DFT results

formula	symmetry	system	functional	remark	result
elementary step NH3* + F* → NH2* + HF* on Rh(211)	-	-	r2SCAN+rVV10//rev-vdW-DF2	not checked against measurements; the slab's lower magnetic state isn't used	reaction energy relative to isolated adsorbed species, without coadsorbate interactions 0.37 eV
monoclinic ZrO2	P21/c	(Mg_Zr + V_O) complex, in its lowest form at each charge	DFT-HSE06	the supercell may bias an open shell's anisotropy; not checked against measurements	lowest diagonal component of the elastic dipole tensor in its principal axes, for charge state -1 and a Fermi level at the valence band edge (positive if it swells the crystal) -5.3 eV; elastic dipole tensor, middle principal component, q = -1, E_F at VBM, positive if the defect expands the lattice -5.0 eV; largest eigenvalue of the defect force-dipole tensor at charge -1, with the Fermi level at the valence band edge (positive when the defect expands the lattice) 2.3 eV